crystal & symmetry & method & remark & energy of mixing from Ca2Pd2CuGe3 and Sr2Pd2CuGe3 in the Amm2 structure [meV/atom] \\
\hline
SrCaPd2CuGe3 & P1 & rev-vdW-DF2 & doubtful: it includes the strain energy of another functional's geometry & 5.684 \\